Computed values

When a 2D sheet of Sb2AsSe2 (C2/m) (1L) is calculated with HSE06+D3, the calculated bandgap energy is 1.20 eV.